Formula; Space group; System; Theory; Remark; Result
zincblende GaAs; F-43m; diffusion of interstitial germanium, path: the lowest for long-range travel, charge 0; DFT (r2SCAN); -; migration barrier 0.78 eV
cubic Sc2O3; Ia-3; P migration by the interstitial mechanism, path: the lowest for long-range travel, charge -1; DFT (PBEsol); not checked against measurements; migration barrier 1.19 eV
RuAl; Pm-3m; Ti migration by the vacancy mechanism, starting from Ti on Ru's site and a vacancy of Ru, whose lowest pair has Ti moved to Al's site; DFT (r2SCAN); "not checked against measurements; an upper bound; activation energies built on it missed their lab check"; "3D migration barrier 2.47 eV; energy of the highest solute–vacancy exchange transition state above the lowest-energy solute–vacancy pair 1.99 eV"
W; Im-3m; rhodium diffusion by exchange with a vacancy, occupying the W lattice site, associated with a missing W atom; PBEsol on r2SCAN geometries; not checked against measurements; "3D migration barrier 1.70 eV; energy of the highest solute–vacancy exchange transition state above the lowest-energy solute–vacancy pair 1.02 eV; E_b(solute–vacancy), with E_b > 0 for attraction 0.61 eV"
diffusion of the pair of substitutional As and a vacancy on Si sites along the coincidence interface of tetragonal WSi2(110) with Ti-terminated TiN(111); -; 4:9 coincidence cell, rotation angle 0.2°, TiN strained by 1.2% and 0.4%; RPBE; "the same calculation in r2SCAN missed its lab check; an idealized interface"; "migration barrier along [-111] 2.23 eV; E_m (in-plane, ⊥ [-111]) 2.23 eV; migration barrier along the easiest direction, referenced to bulk 1.31 eV; migration barrier in the easiest direction minus the bulk's, plus the segregation energy 0.43 eV"
diffusion of the interstitial F along the Σ5 (210)[001] symmetric tilt grain boundary in L12 Al3Sc; -; -; DFT (r2SCAN); "not checked against measurements; some host atoms leave their sites in the lowest form"; "migration barrier along [001] 0.42 eV; migration barrier along [1-20] 0.75 eV; migration barrier along the easiest direction, referenced to bulk -0.18 eV; migration barrier in the easiest direction minus the bulk's, plus the segregation energy -1.23 eV"
Ni3Si; Pm-3m; ruthenium diffusion by exchange with a vacancy, occupying the Ni lattice site, associated with a missing Ni atom; RPBE on r2SCAN geometries; "not checked against measurements; an upper bound; activation energies built on it missed their lab check"; "3D migration barrier 1.07 eV; energy of the highest solute–vacancy exchange transition state above the lowest-energy solute–vacancy pair 1.03 eV"
Ti2N; P42/mnm; Sc migration by the vacancy mechanism, on Ti's site, paired with a vacancy of Ti; RPBE on r2SCAN geometries; "not checked against measurements; activation energies built on it missed their lab check"; "3D migration barrier 2.23 eV; energy of the highest solute–vacancy exchange transition state above the lowest-energy solute–vacancy pair 1.58 eV"
diffusion of the interstitial N along the coincidence interface of Si-terminated NiSi2(111) with Ti-terminated TiN(111); -; 7:12 coincidence cell, rotation angle 10.9°, TiN strained by -2.8% and -2.8%; DFT (r2SCAN); "this method missed its lab check; an idealized interface"; "migration barrier along [-101] 1.42 eV; migration barrier along [1-21] 1.42 eV; migration barrier along the easiest direction, referenced to bulk 1.00 eV; migration barrier in the easiest direction minus the bulk's, plus the segregation energy -1.28 eV"
WC-type TaN; -; diffusion of tantalum-site cobalt via tantalum vacancies, path: the lowest for long-range travel within one plane; RPBE; not checked against measurements; migration barrier 2.71 eV
TaC; Fm-3m; Cd migration by the interstitial mechanism; PBEsol on r2SCAN geometries; not checked against measurements; "3D migration barrier 3.30 eV; formation energy of the highest transition state for Cd migration, referenced to bulk Cd 15.10 eV; energy of the true interstitial relative to the lowest-energy configuration, in which it occupies a host site 1.57 eV; migration barrier for purely interstitial diffusion, without occupying a host lattice site 1.73 eV"
ZrSi2; Cmcm; platinum diffusion by exchange with a vacancy, substitutional on the Zr site, bound to V_Zr, lattice parameters c < a < b; PBEsol on r2SCAN geometries; "not checked against measurements; a lower resting form in this method isn't counted; activation energies built on it missed their lab check"; "migration energy along [100] 3.47 eV; upper bound on the migration barrier within the (010) plane 3.87 eV; upper-bound activation energy for migration in three dimensions 4.89 eV; energy of the highest solute–vacancy exchange transition state above the lowest-energy solute–vacancy pair 3.47 eV"
Ti2AlC; P6_3/mmc; hafnium diffusion by exchange with a vacancy, occupying the Al lattice site, associated with a missing Al atom; PBEsol on r2SCAN geometries; "not checked against measurements; an upper bound; activation energies built on it missed their lab check"; "barrier to migration parallel to the (001) plane 1.00 eV; energy of the highest solute–vacancy exchange transition state above the lowest-energy solute–vacancy pair 0.72 eV"
W adatom on WSi2(001) (C11b, Si termination); -; lowest-energy termination, no surface reconstruction; RPBE; "the same calculation in r2SCAN missed its lab check on pure metals' adatoms; its lowest form is W on Si's site plus Si adatom; a lower path may exist; this ideal face wouldn't be stable in equilibrium"; "migration barrier 1.42 eV; migration barrier counted from the lowest metastable state on its path 1.06 eV; saddle-point energy relative to the unreconstructed defect 0.37 eV"
wurtzite BeO; -; diffusion of beryllium-site calcium via beryllium vacancies, path: the lowest for long-range travel within one plane, charge -2; DFT (r2SCAN); not checked against measurements; migration barrier 2.20 eV
RhAl; Pm-3m; zinc diffusion by exchange with a vacancy, occupying the Rh lattice site, associated with a missing Rh atom; DFT (r2SCAN); "not checked against measurements; an upper bound; activation energies built on it missed their lab check"; "3D migration barrier 3.61 eV; energy of the highest solute–vacancy exchange transition state above the lowest-energy solute–vacancy pair 1.29 eV"
Nb4N3; I4/mmm; diffusion of interstitial manganese; DFT (r2SCAN); "not checked against measurements; a lower path may be missing"; "3D migration barrier 2.28 eV; formation energy of the highest transition state for Mn migration, referenced to bulk Mn 6.72 eV"
interstitial F diffusion along the Σ3 (111)[1-10] symmetric tilt boundary of CsCl-type NiAl; -; -; DFT (r2SCAN); "not checked against measurements; some host atoms leave their sites in the lowest form"; "migration barrier along [1-10] 0.60 eV; migration barrier along [11-2] 0.60 eV; migration barrier along the easiest direction, referenced to bulk 0.26 eV; migration barrier in the easiest direction minus the bulk's, plus the segregation energy -1.35 eV"
TiB2; P6/mmm; manganese diffusion by exchange with a vacancy, occupying the Ti lattice site, associated with a missing Ti atom; optB86b-vdW on r2SCAN geometries; "not checked against measurements; activation energies built on it missed their lab check"; "barrier to migration parallel to the (001) plane 5.48 eV; upper-bound activation energy for migration in three dimensions 8.65 eV; energy of the highest solute–vacancy exchange transition state above the lowest-energy solute–vacancy pair 3.67 eV"
NbB2; P6/mmm; diffusion of interstitial aluminum; RPBE on r2SCAN geometries; not checked against measurements; "barrier to migration parallel to the (001) plane 3.42 eV; upper-bound activation energy for migration in three dimensions 3.58 eV; formation energy of the highest transition state for Al migration, referenced to bulk Al 11.20 eV; energy of the true interstitial relative to the lowest-energy configuration, in which it occupies a host site 3.21 eV; migration barrier for purely interstitial diffusion, without occupying a host lattice site 0.29 eV"
NiSi; Pnma; diffusion of interstitial osmium, c > a > b; optB86b-vdW on r2SCAN geometries; not checked against measurements; "migration energy along [010] 3.07 eV; upper bound on the migration barrier within the (001) plane 3.55 eV; upper-bound activation energy for migration in three dimensions 3.56 eV; formation energy of the highest transition state for Os migration, referenced to bulk Os 4.24 eV; energy of the true interstitial relative to the lowest-energy configuration, in which it occupies a host site 2.26 eV; migration barrier for purely interstitial diffusion, without occupying a host lattice site 1.84 eV"
W2C; P-31m; palladium diffusion by exchange with a vacancy, occupying the W lattice site, associated with a missing W atom; RPBE on r2SCAN geometries; "not checked against measurements; activation energies built on it missed their lab check"; "migration energy along [001] 3.00 eV; upper-bound activation energy for migration in three dimensions 3.17 eV; energy of the highest solute–vacancy exchange transition state above the lowest-energy solute–vacancy pair 1.33 eV"
diffusion of the interstitial H along the Σ3 (111)[1-10] symmetric tilt grain boundary in fluorite NiSi2; -; -; DFT (PBEsol); not checked against measurements; "migration barrier along [1-10] 0.83 eV; migration barrier along [11-2] 0.83 eV; migration barrier along the easiest direction, referenced to bulk 0.42 eV; migration barrier in the easiest direction minus the bulk's, plus the segregation energy -0.94 eV"
TiSi; Pnma; diffusion of interstitial silver, a > c > b; DFT (r2SCAN); not checked against measurements; "migration energy along [010] 1.66 eV; 3D migration barrier 2.06 eV; formation energy of the highest transition state for Ag migration, referenced to bulk Ag 6.98 eV; energy of the true interstitial relative to the lowest-energy configuration, in which it occupies a host site 0.13 eV; migration barrier for purely interstitial diffusion, without occupying a host lattice site 1.54 eV"